Calculated properties

r2SCAN predicts that an O atom (bonded to 2 In and 2 Ga at 1.94 to 2.27 Å) in a-InGaZnO (In:Ga:Zn = 3:2:1) (defect-free, quenched sample 4) (remark: such values missed their lab check; a learned potential made the glass) has a ¹⁷O quadrupolar coupling constant C_Q of 1.86 MHz and an electric-field-gradient (EFG) asymmetry η of 0.27.
PBE0-D3(BJ)/SMD//B3LYP-D4 predicts that the cleavage of the Si–O bond by H3PO4 in water for the Si(OH)3-OSiF3 cluster model of SiO2 (3 further explicit waters, etchant at 1 mol/L, associative path) (remark: this method missed its lab check) has a Gibbs free energy change for forming the intermediate adduct from the separated reactants at 25 °C of 24.5 kJ/mol.
binary-encounter-Bethe (BEB) theory on G0W0 levels//ωB97X-D3(BJ) predicts that gaseous MoH2Cl4 (name: tetrachlorodihydridomolybdenum) (remark: not checked against measurements) has a 100 eV total electron ionisation (EI) cross-section of 18.8 Å², a 200 eV total electron ionisation (EI) cross-section of 14.5 Å², a 500 eV total electron ionisation (EI) cross-section of 8.36 Å² and a 1000 eV total electron ionisation (EI) cross-section of 5.02 Å².
r2SCAN gives He trapped at a vacancy of Al in TiAl (P4/mmm) (He next to 5 Ti and 7 Al, one Ti atom moved from its own site to a site of Al) (remark: run without spin, though r2SCAN would give the crystal moments; rough, from a coarse k-mesh) a defect relaxation volume of 2.8 Å^3.
r2SCAN+rVV10 gives the clean InP(110) surface after uptake of 8.2 Br atoms/nm² (1.47 nm² cell) (remark: a rebuilt layer, which a real surface needn't reach) a back bonds broken per computational cell of 6.
PBE0-D3(BJ) on r2SCAN+rVV10 geometries predicts that the reaction Si-C + HCl → Si-Cl + H-C of one molecule with one Si-C bond in hydrogen-free a-SiOC containing 9 at.% carbon (Si42C10O64 cell) (at one 1.97 Å bond picked for a low transition state, with the attacked Si bonded to 2 O and 2 C, and the leaving C to 4 Si at angles of 84°, 104° and 129° to the bond) (remark: barely checked against measurements; the glass is a bond-switching model; probably about 0.2 eV too low, to judge by coupled cluster on molecules) has an E_TS (vs. free gas + empty glass) of 1.20 eV and a reaction barrier measured from the molecule's most stable state beside the bond of 1.50 eV.
r2SCAN+rVV10//rev-vdW-DF2 gives CH2CCHNH2 on the θ-CuAl2(101) surface terminated by Al and Cu (remark: the same calculation in rev-vdW-DF2 missed its lab check on binding energies) a ΔG of adsorption at 200 °C and a pressure of 10 Pa, harmonic adsorbate model of -1.17 eV, a ΔG of adsorption at 300 °C and a pressure of 10 Pa, harmonic adsorbate model of -0.87 eV and a ΔG of adsorption at 400 °C and a pressure of 10 Pa, harmonic adsorbate model of -0.57 eV.
ωB97M-V/SMD//B3LYP-D4 predicts that the first intermediate in the aqueous cleavage of the Ge-Ge bond of Ge(OH)F2-GeH3 (a cluster model of germanium) by F⁻ (3 further explicit waters, etchant at 1 mol/L, associative path; at this point: adduct) has a Wiberg bond index (WBI) for the Ge-Ge bond to the departing group of 0.87, an intrinsic atomic orbital (IAO) charge on the Ge center of 1.46 e and an intrinsic atomic orbital (IAO) charge of the departing germanium of 0.18 e.
HSE06-D3(BJ)//r2SCAN+rVV10 predicts that the etch step (*Ge)2(*GeH)Ge(OH) + HBr(g) → (*Ge)2(*GeH)GeBr + H2O(g) (HBr replacing OH) on Ge(100)-(2×1) saturated with coadsorbed OH and H (one of each per dimer, OH in a same-side arrangement along the row) (at the Ge that starts bonded to O at 1.80, Ge at 2.44, Ge at 2.45 and Ge at 2.52 Å, whose 1.80 Å bond breaks, 1.28 nm² cell) (remark: r2SCAN+rVV10 missed its lab check on barriers; a higher saddle may lie on the way; the saddle covers only a later part of the step; the saddle covers only part of the step) has a reverse barrier height measured from the adsorbed product state of 0.72 eV.
r2SCAN gives an In atom (with a share of the trapped electrons; neighbours O at 2.15, 2.22, 2.23 and 2.55 Å; nearest metal In at 3.05 Å; 1.82 Å from the defect) at an O vacancy with one H 4.3 Å away (charge -1; as H on metal; the missing O was bonded to 2 In and 1 Ga; the metals nearest to the vacant site are In at 1.8 Å, In at 2.0 Å, In at 2.2 Å, In at 2.3 Å and In at 3.8 Å) in a-In-Ga-O (cation ratio In:Ga = 2:1) (remark: such values missed their lab check, which had only other elements; a learned potential made the glass; it may ionize in a larger cell; metals trap two of the electrons, and in HSE06 such forms are almost never as stable as charge +1) a QCC C_Q for In-115 of 318 MHz and an electric-field-gradient (EFG) asymmetry η of 0.63.
HSE06 on r2SCAN geometries gives c-BN:Ge (F-43m) with Ge_N on 3.12% of N sites, 2.7×10²¹ cm⁻³ (periodic array of neutral dopants, at the undoped r2SCAN lattice, site symmetry 3m, no spin-orbit coupling) (remark: not checked against measurements; another form is close in energy, and other methods may prefer it; one dopant per cell can't show mixed charge states) a number of itinerant carriers in the host bands per dopant of 0.00.
PBEsol ΔSCF on r2SCAN+rVV10 geometries gives an O atom (in C12H28HfO4; bonded to C and Hf; O-C 1.41 Å, O-Hf 1.94 Å) of reacted Hf(OiPr)4 (split into C9H21HfO3 (on O) and C3H7O (on Si)) on amorphous SiO2 with 4.1 OH groups/nm² (coverage 0.34 per nm²) (remark: its lab check passed, but had no case like this; one small patch, and a learned potential made the glass; the surface is metastable, as it has a lower form; other products may be lower) a BE(O 1s) relative to E_vac of the surface prior to adsorption (single-line experimental calibration) of 535.83 eV and an O 1s BE shift from the substrate signal of -2.33 eV.
r2SCAN+rVV10 gives the polar Pca2₁ phase of Hf0.5Zr0.5O2 with 3.12 cat.% Sc and F on 1.56% of anion sites (stress-free, one quasi-random Zr16Hf15ScO63F cell, lowest unconstrained path found for polarization reversal in 32 formula units) (remark: not checked against measurements) a transition-state energy for polarization switching, relative to the initial polar state of 55.2 meV per formula unit.
HISS + transition-state theory with r2SCAN prefactors predicts that interstitial hydrogen in amorphous indium gallium zinc oxide (In:Ga:Zn = 2:1:2) (161-atom sample no. 2) (remark: a learned potential made the glass; the activation energy is too high, to judge by measurements) has a defect diffusivity at 200 °C in charge state +1, as log10(D in cm²/s) of -18.2, a defect diffusivity at 300 °C in charge state +1, as log10(D in cm²/s) of -15.1 and a defect diffusivity at 400 °C in charge state +1, as log10(D in cm²/s) of -12.9.
PBEsol predicts that diffusion of the O self-interstitial along the (10-14) twin boundary in corundum Al2O3 (charge 0) (remark: the same calculation in r2SCAN missed its lab check) has a ΔE_seg (reference: same defect in bulk Al2O3, negative = segregation favored) of -1.84 eV.
optB88-vdW on rev-vdW-DF2 geometries gives an ordered monolayer of the carboxylic acid C12H22O2 (R-COOH → RCOO* + ½ H2, R = undec-10-enyl) on pristine RuAl(110) (remark: this kind of calculation missed its lab check; r2SCAN+rVV10's magnetism here may be an artefact) a most favourable monolayer density in terms of energy per molecule (of 3.19, 3.99 and 5.32) of 5.32 molecules/nm².
r2SCAN gives Al diffusion along the (10-12)[1-210] symmetric tilt grain boundary in hcp Ru (remark: this method missed its lab check; may depend on the cell's width) an activation energy in the easiest direction minus the bulk value of -1.16 eV and a difference between grain-boundary and bulk activation energies plus segregation energy (lowest-barrier direction) of -1.75 eV.
rev-vdW-DF2 predicts that an ordered monolayer of the thiol C4H10S (R-SH → RS* + H*, R = butyl, H* on a surface anion) on bare tetragonal SrTiO3(001), TiO2-ended (3.3 molecules per nm², 1 per cell) (remark: this kind of calculation missed its lab check; such changes were mostly too negative) has a surface-dipole contribution to the work function change on coating (vacuum-level step, no band bending) of 0.27 eV.
RPBE//r2SCAN+rVV10 gives the etch step *Ga + *SbH2 + HBr(g) → *Ga-Br + SbH3(g) (HBr turning SbH2 into SbH3; once the site has reacted with 2 HBr) on pristine GaSb(110) (1.58 nm² cell) (remark: not checked against measurements; a better way to the gas may need less; a higher saddle may lie on the way; the barrier may be largely the molecule's release from another site; the saddle covers only a later part of the step) an overall energy barrier (largest increase from any state to a subsequent one, including desorption) of 0.65 eV.
LAK on r2SCAN geometries predicts that a Ga atom (bonded to 4 O; 2.64 Å from the defect) at interstitial H (charge -1; as H on metal; nearest metals In at 1.8 Å, In at 1.9 Å, Ga at 2.6 Å, Ga at 3.0 Å and Ga at 3.1 Å) in a-In-Ga-O (cation ratio In:Ga = 1:2) (remark: such values missed their lab check; a learned potential made the glass; usually not the lowest form at this charge; includes a lasting rearrangement of the glass) has a ⁷¹Ga QCC (C_Q) of 19.1 MHz.
harmonic transition-state theory on rev-vdW-DF2 gives SiH3CH3* → CH3* + SiH3* on silicon-terminated C54-TiSi2(111) with 17.6 preadsorbed Ti/nm² (1.36 nm² cell) (remark: this method missed its lab check on clean surfaces' barriers; the program warned about an electronic state; an adsorbed state may be short-lived; it may split as it lands; the barrier may be far too high, as the path may not begin at the reactant's lowest pose; the path may rise further; only an estimate, as no saddle converged; further bonds break past the saddle) a 200 °C forward rate constant, log10(k/s⁻¹) of -5.3, a 300 °C forward rate constant, log10(k/s⁻¹) of -1.9 and a 400 °C forward rate constant, log10(k/s⁻¹) of 0.5.
r2SCAN gives one excess Co atom in amorphous Si-rich silicon nitride (SiN) hydrogenated to 13 at.% H (mean over cells' lowest sites) (remark: not checked against measurements; the glass is a bond-switching model; charge or spin leaves the guest in some cells; inside a band) a (+2/+1) thermodynamic transition level above the valence band edge of -0.39 eV.
binary-encounter-Bethe (BEB) theory on G0W0 levels//ωB97X-D3(BJ) gives gaseous PhNHMe (name: N-methylaniline) (remark: not checked against measurements) a position of the maximum in the electron ionisation cross-section of 72 eV.
DD-RSH-CAM gives arsenic replacing oxygen (AsO) in ordered Hf0.5Zr0.5O2 (P-1, #2) (an ordered alloy, on the 2i site with 1 Hf + 2 Zr + 1 O neighbours at a mean 2.20 Å) (remark: a further charge may be stable; this method missed its lab check) a most positive stable charge of 7 e.